gas-phase electron-impact dissociative ionization e + HfCl(NH2)2 → Hf(NH2)2⁺ + Cl + 2e / PBE0-D3(BJ)//ωB97X-D3(BJ) (remark: not checked against measurements) / reaction threshold energy from thermochemistry at 0 K: 11.43 eV